Computed values

Ca$_3$Nb$_3$Ir$_6$AlZn$_2$ (space group F222) was studied in PBEsol, where its calculated band gap equals 0.0 eV.
the GaAlSe$_3$ (11$\bar{2}$0) surface (space group R3c) (6.4 Å film) was studied in HSE06 (remark: doubtful: the cells may differ in a second way, such as a distortion that only some of them made, so their differences needn't come from the stated change), where its calculated band gap equals 1.7 eV.
Within r2SCAN, the (110) surface of Sc4Rh3Cu (space group P4/mmm) (11.2 Å film) is found to have a calculated band gap of 0.0 eV.
Within HSE06, a (110) film of MnBiO4 (about 8 Å thick (on the ordered crystal's own axes)) is found to have a calculated band gap of 0.0 eV.
Within SCAN+rVV10, Cd$_2$HgC$_3$N$_6$ (space group C2/m) is found to have a calculated band gap of 1.6 eV.
Within r2SCAN, the HfCrP (10$\bar{1}$0) surface (space group P$\bar{6}$2m) (11.4 Å film) is found to have a calculated band gap of 0.0 eV.
Within r2SCAN, the Cu$_2$NiAsS$_4$ (100) surface (space group I$\bar{4}$2m) (10.4 Å film) is found to have a calculated band gap of 0.0 eV.
Within HSE06, the Ta$_4$Mo (10$\bar{1}$1) surface (space group R$\bar{3}$m) (11.5 Å film) is found to have a calculated band gap of 0.0 eV.
Within PBEsol, the Hg$_3$SSe$_2$ (100) surface (space group Cmc2$_1$) (6.4 Å film) is found to have a calculated band gap of 1.1 eV.
Within HSE06, the α-Cr (311) surface (11.5 Å film) is found to have a calculated band gap of 0.0 eV. When bulk Cr (bcc, Im-3m) is measured, the band gap is 0 eV (a metal, no gap).
The (100) surface of TaCo2Ni (space group I-4m2) (7.2 Å film) was studied in HSE06, where its calculated band gap equals 0.0 eV.
Within PBEsol, the Hf$_2$MoRu (110) surface (space group P4/mmm) (4.6 Å film) is found to have a calculated band gap of 0.0 eV.
simple cubic Po was studied in SOGGA, where its calculated band gap equals 0.0 eV. When Po (Pm-3m) is measured, the band gap is 0 eV (metallic, no gap).
SrNi$_4$P$_2$ (space group Cmmm) was studied in HSE06, where its calculated band gap equals 0.0 eV.
Within sX-LDA, Pt$_2$BiSbAs$_2$ (space group P2$_1$) is found to have a calculated band gap of 0.0 eV.
The (11-20) surface of Zr4InGeN2 (space group P-6m2) (6.5 Å film) was studied in r2SCAN, where its calculated band gap equals 0.0 eV.